PtAl3 (#10) by PBE -> density ρ 6.805 g/cm³, mean nearest-neighbour (NN) spacing 2.562 Å, lattice parameter a 3.122 Å, unit-cell parameter b 4.571 Å, lattice parameter c 4.842 Å, conventional unit-cell parameter β 102.9 deg
ordered PtGe0.25Si0.75 (#36) by PBE -> DOS near E_F (about ±0.4 eV) 0.260 states/eV per atom
TiVO4 (#31) by PBE -> DOS near E_F (about ±0.4 eV) 0.334 states/eV per atom, near-E_F spin polarization 94.35 %, largest on-site spin moment 0.969 Bohr magnetons
La2Ni8AlGa (P-6m2) by LDA (remark: doubtful: the average over energy may be far from the value at the Fermi level itself, and can even change the other way) -> DOS near E_F (about ±0.4 eV) 0.633 states/eV per atom